Simulation summary

Calculations on Ge-II with PBE yield an electronic density of states near the Fermi level (within about 0.2 eV) of 0.411 states/eV per atom and a mean Fermi speed of 13.13 10⁵ m/s. Calculations on Al1 Be1 (P-6m2) with PBE yield an electronic density of states near the Fermi level (within about 0.2 eV) of 0.394 states/eV per atom and a mean Fermi speed of 11.47 10⁵ m/s.